Calculated properties

Crystal; Space group; System; Method; Substitution energy E_sub [eV]
chalcopyrite silver aluminum sulfide; I-42d; W on the Al site (WAl), 1 of 10 replaced; MACE-MPA-0+D3(BJ) (machine-learned potential); 3.9
La₂PdAgSb₄; P-4m2; Cd on the Pd site (CdPd), 1 of 4 replaced; DFT-r2SCAN; 0.2